Relaxed structures from a DFT study of an Al vacancy near the interface of SiO2 on the polar faces of Al0.25Ga0.75N

They can include metastable forms and reference structures, such as a clean host or a free molecule. Learned potentials proposed many of the starting structures, and made any amorphous part.

A periodic cell (Al39Ga118H12N150O146Si66, net moment 3 μB), relaxed in HSE06:
531
Lattice="11.0371 11.4701 0 -11.9201 11.4701 0 0.8757 -0.6175 24.9292" pbc="T T T"
N -2.981 7.17 0.488
N -9.176 8.835 0.453
N 2.306 8.833 0.454
N -3.423 18.646 0.494
N -6.854 11.057 0.595
N 4.627 11.059 0.598
N -2.073 4.152 0.693
N 3.297 5.712 0.729
N 0.164 6.44 0.717
N -6.057 7.925 0.688
N 5.425 7.929 0.697
N -2.515 15.626 0.69
N -5.678 16.361 0.75
N 2.855 17.182 0.726
N -0.277 17.912 0.715
N -0.715 9.556 0.845
N 5.8 16.358 0.752
N -1.104 1.13 0.94
N 1.036 3.389 0.86
N -3.694 10.315 0.856
N 7.788 10.318 0.858
N -10.034 11.88 0.875
N 1.444 11.881 0.874
N -1.542 12.604 0.93
N -4.696 13.369 0.878
N 6.785 13.37 0.879
N 0.596 14.861 0.857
N -1.159 21.031 0.855
N -7.788 14.16 0.954
N 3.695 14.16 0.961
Ga -1.183 7.707 1.237
Ga -7.382 9.295 1.228
Ga 4.097 9.296 1.222
Ga -1.622 19.181 1.24
Ga -0.322 4.693 1.347
Ga -3.448 5.401 1.254
Ga 1.924 7.029 1.274
Ga -4.26 8.499 1.298
Ga 7.223 8.508 1.313
Al -10.419 10.062 1.292
Al 1.059 10.06 1.283
Ga -8.171 12.313 1.326
Ga 3.308 12.314 1.32
Ga -0.763 16.166 1.345
Ga -3.89 16.875 1.254
Ga 1.483 18.502 1.274
Ga -2.464 2.389 1.414
Ga 2.789 3.968 1.434
Al 5.021 6.17 1.381
Al -1.982 10.853 1.423
Al 9.492 10.851 1.444
Ga -5.131 11.548 1.355
Ga 6.355 11.551 1.359
Ga -2.904 13.861 1.404
Ga 2.349 15.44 1.432
Al 4.579 17.639 1.38
Al 0.597 1.649 1.466
Al 0.156 13.122 1.462
Ga -6.016 14.639 1.499
Ga 5.469 14.637 1.507
N -3.443 5.445 3.243
N -1.205 7.72 3.216
N -4.321 8.47 3.242
N -7.367 9.221 3.216
N 4.11 9.226 3.223
N 1.109 9.981 3.201
N -3.883 16.918 3.245
N -1.644 19.189 3.217
N 0.667 21.452 3.208
N 0.63 1.643 3.327
N -0.309 4.691 3.291
N 5.007 6.218 3.281
N 1.973 7.013 3.26
N 7.163 8.482 3.26
N -2.019 10.797 3.294
N 9.448 10.792 3.315
N -5.143 11.55 3.313
N 6.336 11.556 3.308
N -8.187 12.328 3.286
N 3.289 12.323 3.291
N 0.191 13.113 3.325
N -2.94 13.873 3.346
N -0.748 16.16 3.289
N 4.565 17.683 3.28
N 1.533 18.481 3.258
N 2.808 3.999 3.366
N 8.534 13.873 3.355
N -6.013 14.675 3.409
N 5.47 14.673 3.417
N 2.368 15.466 3.365
Ga 1.03 3.436 3.948
Ga -2.086 4.207 3.925
Al 3.263 5.749 3.911
Ga 0.165 6.481 3.876
Ga -2.967 7.218 3.892
Al -6.058 7.986 3.861
Al 5.427 7.988 3.865
Al 2.389 8.757 3.882
Ga -0.691 9.5 3.856
Ga -3.814 10.266 3.861
Ga 7.664 10.272 3.916
Ga 4.577 11.019 3.919
Ga -9.959 11.799 3.886
Ga 1.514 11.796 3.874
Ga -1.592 12.592 3.918
Ga 9.887 12.592 3.93
Ga -4.714 13.326 3.937
Ga -7.799 14.122 3.949
Ga 3.683 14.124 3.947
Ga 0.591 14.907 3.946
Ga -2.526 15.678 3.924
Al -5.6 16.445 3.92
Al 5.879 16.443 3.921
Al 2.821 17.219 3.909
Ga -0.273 17.952 3.875
Ga -3.403 18.691 3.895
Al 1.951 20.229 3.891
Ga -1.131 20.971 3.864
Ga -6.901 11.019 3.966
Ga 6.771 13.341 3.97
N 3.231 5.759 5.814
N -2.951 7.226 5.846
N -6.07 8.01 5.777
N 5.418 8.034 5.776
N 2.413 8.737 5.81
N -0.678 9.506 5.807
N -3.646 10.096 5.777
N -9.999 11.821 5.828
N 1.504 11.809 5.822
N -4.658 13.587 5.833
N 5.883 16.438 5.817
N -5.601 16.469 5.817
N 2.789 17.219 5.813
N -0.255 17.921 5.85
N -3.395 18.718 5.848
N 1.949 20.185 5.815
N -1.144 20.982 5.811
N 0.989 3.447 5.878
N -2.037 4.208 5.872
N 0.186 6.452 5.851
N 7.625 10.309 5.873
N -7.031 10.96 5.856
N 4.601 11.009 5.885
N -1.585 12.586 5.86
N 9.872 12.582 5.864
N 6.749 13.307 5.905
N -7.817 14.128 5.89
N 3.674 14.117 5.887
N 0.557 14.914 5.878
N -2.463 15.704 5.872
Al 1.927 6.983 6.42
Al 4.148 9.257 6.447
Ga 9.435 10.78 6.443
Al 1.484 18.446 6.421
Ga 0.624 21.504 6.444
Ga 0.61 1.623 6.467
Ga 2.77 3.962 6.454
Al -0.298 4.697 6.45
Ga -3.399 5.448 6.515
Ga 5.004 6.265 6.499
Ga -1.176 7.742 6.454
Ga -4.332 8.453 6.51
Ga 7.178 8.509 6.493
Al -7.338 9.252 6.451
Ga 1.075 10.029 6.452
Ga -1.987 10.796 6.46
Al 6.327 11.556 6.481
Ga -8.206 12.303 6.475
Ga 3.264 12.311 6.477
Ga 0.193 13.095 6.47
Ga -2.875 13.889 6.477
Ga 8.539 13.863 6.454
Ga -6.074 14.704 6.507
Ga 5.455 14.654 6.486
Ga 2.342 15.426 6.454
Al -0.725 16.175 6.452
Ga -3.84 16.939 6.515
Ga 4.563 17.707 6.498
Ga -1.613 19.215 6.455
N -0.299 4.669 8.335
N 1.929 6.963 8.324
N -0.733 16.137 8.337
N 1.487 18.424 8.327
N 0.641 1.581 8.413
N 2.806 3.922 8.391
N -1.204 7.773 8.403
N -7.305 9.217 8.37
N 4.18 9.233 8.362
N 1.071 10.093 8.418
N -2.026 10.77 8.384
N 9.437 10.766 8.38
N 6.318 11.577 8.377
N -8.259 12.361 8.437
N 3.232 12.354 8.432
N 0.21 13.047 8.414
N -2.929 13.861 8.383
N 8.533 13.854 8.373
N -6.066 14.713 8.45
N 5.423 14.696 8.441
N 2.369 15.386 8.389
N -1.644 19.239 8.403
N 0.623 21.561 8.415
N -3.445 5.439 8.467
N 5.057 6.253 8.495
N -4.348 8.47 8.462
N 7.134 8.482 8.459
N -3.886 16.914 8.469
N 4.619 17.712 8.495
N -5.155 11.586 8.628
Ga 0.117 6.463 8.931
Ga 2.386 8.761 8.911
Al -7.814 14.146 8.944
Al 3.676 14.145 8.937
Ga -0.324 17.933 8.936
Ga 1.934 20.225 8.908
Ga 1.028 3.391 9.031
Ga -2.064 4.161 9.014
Ga 3.275 5.685 9.027
Ga -3.79 10.251 8.986
Ga 7.658 10.282 8.995
Ga -6.962 11.026 9.005
Ga 4.563 11.041 9.02
Al -9.976 11.84 9.032
Al 1.517 11.838 9.042
Ga -1.605 12.573 8.982
Ga 9.864 12.571 8.965
Ga -4.703 13.434 9.02
Ga 6.765 13.378 9.018
Ga 0.593 14.861 9.034
Ga -2.497 15.648 9.021
Ga 2.835 17.151 9.028
Ga -2.962 7.229 9.102
Al 5.423 8.011 9.148
Ga -0.691 9.532 9.075
Al -5.604 16.436 9.141
Al 5.877 16.419 9.134
Ga -3.407 18.712 9.1
Ga -1.145 21.007 9.065
Al -6.063 8.003 9.155
N 2.36 8.688 10.846
N -7.839 14.195 10.78
N 3.644 14.193 10.774
N 1.912 20.156 10.848
N -2.047 4.104 10.924
N 0.154 6.488 10.855
N -3.777 10.283 10.909
N 7.692 10.291 10.912
N -1.62 12.586 10.88
N 9.853 12.585 10.868
N -2.486 15.578 10.929
N -0.289 17.956 10.859
N 0.988 3.309 10.977
N 3.202 5.723 11.011
N -2.945 7.239 11.041
N -6.962 11.017 11.013
N 4.529 11.021 11.01
N -9.941 11.854 10.986
N 1.548 11.856 10.993
N -4.665 13.397 10.972
N 6.81 13.383 10.966
N 0.549 14.778 10.978
N 2.761 17.191 11.012
N -3.388 18.712 11.04
N -6.138 8.076 11.144
N 5.342 8.08 11.139
N -0.65 9.579 11.072
N -5.608 16.405 11.1
N 5.871 16.4 11.096
N -1.099 21.047 11.066
Al 1.874 6.953 11.163
Al 1.432 18.421 11.165
Al 0.541 1.538 11.544
Ga -0.284 4.672 11.515
Ga -10.312 10.046 11.547
Ga -2.044 10.831 11.543
Ga 9.43 10.831 11.53
Ga -5.133 11.581 11.492
Ga 6.351 11.582 11.512
Ga -8.134 12.462 11.469
Ga 3.357 12.466 11.483
Al 8.578 13.837 11.543
Ga -0.721 16.143 11.521
Ga 2.742 3.892 11.647
Ga 1.177 10.048 11.562
Al 0.108 13.01 11.552
Al -2.896 13.843 11.551
Ga 5.378 14.549 11.574
Ga -6.106 14.555 11.584
Ga 2.306 15.36 11.645
Ga -3.32 5.403 11.659
Ga -1.147 7.735 11.732
Ga -4.263 8.537 11.677
Ga 7.218 8.543 11.677
Al -7.544 9.33 11.658
Al 3.942 9.333 11.651
Ga -3.76 16.879 11.663
Ga -1.591 19.208 11.731
Ga 4.969 6.22 11.798
Ga 4.529 17.684 11.798
O -6.834 13.482 13.037
O 4.636 13.47 13.033
O -8.783 9.714 13.111
O 2.686 9.719 13.107
O 0.23 0.946 13.159
H 2.793 3.789 13.171
O -0.102 5.152 13.249
O -0.202 12.42 13.168
O -2.599 13.611 13.24
O 8.871 13.605 13.234
H 2.358 15.249 13.168
H -1.384 19.32 13.25
H -0.941 7.853 13.251
O -4.981 11.401 13.263
O 6.491 11.399 13.281
O -0.537 16.616 13.256
O -2.787 5.254 13.375
O -3.947 8.924 13.44
O 7.526 8.921 13.443
O -3.223 16.727 13.377
O 4.971 6.062 13.626
O 4.532 17.525 13.626
O -2.394 11.047 13.708
O 9.078 11.044 13.718
Si -1.618 12.556 13.944
Si 9.854 12.553 13.94
Si -3.981 10.418 14.018
Si 7.497 10.412 14.028
Si -1.399 5.239 14.184
Si -1.836 16.708 14.189
Si 4.766 13.747 14.643
Si -6.708 13.754 14.646
O 3.274 7.7 14.669
Si -8.468 9.274 14.692
Si 3.002 9.279 14.69
O 2.835 19.164 14.667
O -5.537 14.894 14.791
O 5.936 14.89 14.784
O -7.088 10.05 14.932
O 4.38 10.06 14.926
Si 4.14 6.357 14.972
Si 3.699 17.822 14.971
O -1.309 4.004 15.215
O 3.001 5.225 15.239
O -1.393 6.55 15.171
O -8.183 14.186 15.152
O 3.292 14.179 15.15
O -1.751 15.471 15.221
O 2.56 16.689 15.237
O -1.827 18.017 15.177
O -0.846 1.46 15.472
O -4.551 10.488 15.54
O 6.92 10.477 15.55
O -1.287 12.927 15.478
O -6.303 12.491 15.553
O 5.178 12.491 15.557
O 1.161 3.229 15.682
O 0.719 14.697 15.685
Si 2.692 3.746 15.822
O -9.598 9.551 15.817
O 1.87 9.554 15.813
Si 2.25 15.212 15.823
O -3.727 5.582 15.899
Si -6.094 10.925 15.854
Si 5.379 10.923 15.855
O -4.165 17.054 15.903
Si -0.405 2.948 16
Si -0.847 14.417 16.006
Si -4.793 15.542 16.083
Si 6.683 15.539 16.076
O -6.429 6.559 16.337
O 5.05 6.562 16.338
Si -2.534 6.661 16.29
Si -2.97 18.131 16.294
O -2.843 8.256 16.53
O 8.641 8.257 16.53
O -0.567 9.652 16.654
O -3.774 14.478 16.744
O 7.704 14.477 16.737
O -1 21.119 16.653
Si 0.962 9.393 17.162
O -5.982 15.732 17.169
O 5.495 15.728 17.165
Si 0.527 20.862 17.164
O 2.973 3.791 17.39
Si -2.012 9.385 17.359
Si 9.474 9.385 17.357
O -6.554 10.581 17.355
O 4.909 10.578 17.353
O 2.531 15.259 17.39
O -0.849 3.047 17.566
O -2.879 10.731 17.64
O 8.609 10.732 17.635
O -1.29 14.516 17.572
Si 5.592 5.758 17.674
O -2.014 6.169 17.742
Si 5.15 17.224 17.672
O -2.453 17.641 17.748
O 1.076 7.937 17.912
O 0.64 19.407 17.917
Si -2.402 2.959 18.071
Si -2.842 14.43 18.078
O -10.046 10.537 18.233
O 1.43 10.537 18.232
O -4.558 6.269 18.498
O 6.921 6.273 18.501
Si 3.128 4.608 18.75
O 4.387 5.633 18.732
O 3.946 17.099 18.732
Si 2.687 16.077 18.751
Si -3.047 5.769 18.923
O -1.603 8.909 18.855
Si -6.536 11.016 18.91
Si 4.941 11.013 18.908
O -3.034 13.053 18.875
O 8.444 13.052 18.869
Si -3.488 17.241 18.928
O -2.04 20.38 18.854
O 1.826 5.54 18.974
Si -3.445 11.505 18.97
Si 8.036 11.504 18.963
O 1.385 17.009 18.977
O -2.889 4.157 19.063
O -7.427 12.361 19.109
O 4.053 12.359 19.113
O -3.329 15.63 19.069
O -5.014 11.403 19.199
O 6.465 11.398 19.184
Si 1.383 7.065 19.272
Si 0.944 18.535 19.277
O 3.389 3.427 19.807
O -7.027 9.73 19.789
O 4.455 9.729 19.789
Si -10.23 11.092 19.758
Si 1.249 11.091 19.758
O 2.948 14.895 19.808
O 2.111 1.168 19.967
O 2.612 7.808 20.007
O 1.668 12.637 19.966
O 2.173 19.275 20.014
Si -8.329 13.32 20.074
Si 3.149 13.319 20.075
Si -1.519 9.838 20.188
Si 9.96 9.84 20.187
O -0.28 10.862 20.184
O 11.197 10.866 20.182
O -2.568 6.489 20.281
O 0.1 6.893 20.269
O -2.808 10.787 20.276
O 8.668 10.786 20.27
O -3.009 17.961 20.286
O -0.34 18.363 20.272
Si -8.205 9.101 20.716
Si 3.275 9.099 20.713
O -9.333 10.253 20.802
O 2.149 10.254 20.802
Si -1.291 7.123 21.052
Si -1.732 18.595 21.056
O -1.434 8.714 21.324
O -1.875 20.187 21.324
O -7.568 13.359 21.493
O 3.908 13.358 21.496
O -6.123 11.217 22.102
O 5.355 11.218 22.104
O -7.836 8.657 22.24
O 3.643 8.651 22.235
O -1.382 6.46 22.558
Si -6.67 12.632 22.596
Si 4.809 12.632 22.598
O -1.823 17.935 22.564
O 5.363 4.205 23.233
O -5.326 8.634 23.17
O 6.148 8.637 23.179
O 4.92 15.671 23.234
O 0.002 4.288 23.298
O 1.57 7.31 23.26
O -0.439 15.76 23.294
O 1.127 18.782 23.257
O -1.262 1.92 23.39
O -2.692 4.102 23.396
O 2.766 4.702 23.354
O -4.076 6.255 23.401
O 7.404 6.258 23.407
O -5.48 13.417 23.373
O -1.702 13.393 23.386
O 5.998 13.416 23.376
O -3.134 15.573 23.393
O 2.323 16.171 23.353
O 1.555 0.873 23.52
Ga -5.455 10.37 23.536
Ga 6.028 10.375 23.538
O 1.115 12.338 23.512
O 4.682 6.615 23.558
O -2.741 8.326 23.581
O 8.734 8.331 23.581
Si 2.716 8.374 23.556
O -1.138 10.346 23.648
O 10.343 10.346 23.644
O -3.711 10.902 23.589
O 7.771 10.905 23.592
O 4.239 18.083 23.55
Si 2.269 19.849 23.559
Ga 1.205 5.569 23.692
Si -2.52 6.739 23.678
O -9.455 9.863 23.682
O 2.031 9.86 23.684
O -7.789 12.13 23.735
O 3.692 12.131 23.74
Ga -4.896 15.19 23.727
Ga 6.582 15.189 23.73
Ga 0.763 17.042 23.69
Si -2.961 18.216 23.684
Si -1.262 3.462 23.806
Si -5.325 7.233 23.845
Si -1.704 14.936 23.802
Ga -0.19 0.59 23.89
Si 4.214 5.079 23.857
Si 6.156 7.236 23.852
Ga -0.631 12.062 23.881
Si 3.771 16.548 23.855
Si -2.611 9.85 24.017
Si 8.872 9.854 24.019
Si -9.192 11.413 24.048
Si 2.288 11.412 24.046
H 1.94 2.751 24.766
H 0.111 9.03 24.754
H -3.859 12.718 24.784
H 7.624 12.722 24.785
H 1.501 14.225 24.763
H -0.336 20.513 24.765
H -6.825 13.578 24.871
H 4.665 13.579 24.877
